{"compound": "PdPt₂Ni₈Mn", "space_group": "Amm2, No. 38", "method": "DFT-r2SCAN", "magnetization M [μB per atom]": 0.9}
{"compound": "Ga₂Rh₄VMg", "space_group": "P4/mmm, No. 123", "method": "BEEF-vdW", "magnetization M [μB per atom]": 0.1}
{"compound": "GdMg₂", "space_group": "Fd-3m, No. 227", "method": "rSCAN", "magnetization M [μB per atom]": 2.8}
{"compound": "PuPd", "space_group": "Pnma", "method": "rVV10", "magnetization M [μB per atom]": 2.8}
{"compound": "Nb2Co3NiSi4", "space_group": "P-4m2", "method": "DFT (LDA)", "magnetization M [μB per atom]": 0.0}
{"compound": "AlCuCoRu", "space_group": "P4mm, No. 99", "method": "LDA (VWN)", "magnetization M [μB per atom]": 0.3}
{"compound": "TiIn₂RbCl₆", "space_group": "R3, No. 146", "system": "+1.5% (0001) biaxial strain", "method": "DFT-PBEsol", "magnetization M [μB per atom]": 0.1}
{"compound": "ordered Hf₀.₅Zr₀.₅CoCuZn", "space_group": "P-4m2, No. 115", "method": "TM", "magnetization M [μB per atom]": 0.3}